r2SCAN+rVV10 gives a surface O atom (bonded to Si, and to N of the adsorbate; 0.1 Å above the adsorbate-free surface's top heavy atom) beside reacted atomic N (turned into NH (with H from the slab, on O)) on OH-terminated α-cristobalite SiO₂(101) bearing 4.9 single Si–OH groups per square nanometer (coverage 0.61 per nm²) (remark: other products may be lower) an interatomic distance between bonded O and Si atoms of 1.67 Å and a d(O–N_ads) of 1.36 Å.